{"formula": "β-trisilicon tetranitride", "case": "interstitial Au, charge 0, spin 1/2, about C3h symmetry, nucleus: N with 3 Si at 1.75 to 1.77 Å, 2.54 Å from the atom with the most spin, mean of 3 alike", "xc": "hybrid DFT (HSE06)", "nitrogen-14 hyperfine interaction tensor eigenvalue closest to zero [MHz]": 7.32, "nitrogen-14 hyperfine interaction tensor eigenvalue with the middle absolute value [MHz]": 7.41, "largest-magnitude principal value of the ¹⁴N hyperfine tensor [MHz]": 20.8, "core polarisation term of the ¹⁴N isotropic HFCC [MHz]": -4.38}